Calculations on a Ge dangling bond bonded to two Si atoms and one Ge atom near the interface between SiO₂ and fully relaxed Si₀.₂₅Ge₀.₇₅(001) (1.4 Å into the Si0.25Ge0.75 from interface 1, total charge 0, reaction: Ge• + NH3 → Ge-NH2 + H) with HISS (remark: one path at one site in one model; the bonds that change differ from those named; the released atom ends up bonded, not free; an end point may not be fully relaxed; the products have a lower arrangement; not checked against measurements) yield an energy of the final state relative to the neutral dangling bond alone and NH3 in the gas of 0.97 eV.
With LC-ωPBE, we obtain for a Ge dangling bond back-bonded to three Si atoms near the SiO₂/relaxed Si₀.₇₅Ge₀.₂₅(001) interface (0.5 Å into the Si0.75Ge0.25 from interface 2, total charge 0, reaction: Ge• + NH3 → Ge-NH2 + H) (remark: one path at one site in one model; the bonds that change differ from those named; the released atom ends up bonded, not free; an end point may not be fully relaxed; the products have a lower arrangement; not checked against measurements) an energy of the final state relative to the neutral dangling bond alone and NH3 in the gas of 1.47 eV.